First-principles data

formula & space group & theory & result \\
\hline
TaNb3C2N2 & Cm & PET-OMat-S (machine-learned potential) & volume 13.1 Å³ per atom \\
Ca2MnAlO5 & Ima2 & PBE+U & magnetic moment 0.44 μB per atom \\
cubic niobium nitride & - & LDA & density of states within about 0.2 eV of the Fermi level 0.465 states/eV per atom \\
YLuTaNbO8 & P2 & HSEsol & theoretical band gap 5.05 eV \\